| Formula | Symmetry | Case | measured | Functional | Remark | Result |
|---|---|---|---|---|---|---|
| famatinite-type Cu3AsSe4 | - | at 1.5 GPa | - | WC | - | density of states within about 0.2 eV of the Fermi energy 0.282 states/eV per atom |
| GeSe2 | P-3m1 | - | GeSe2 (amorphous): optical gap = 2.2 eV (optical absorption) | PBE | - | calculated band gap 0.00 eV |
| BaPbZr2O6 | P4/mmm | +0.8% uniaxial strain along [001] | - | PBEsol | doubtful | conduction-band effective mass 0.90 m_e |
| TaNbCo4 | R-3m | under biaxial strain of +3% in the (0001) plane | - | PBEsol | - | lattice strain perpendicular to the (0001) planes -1.987 % |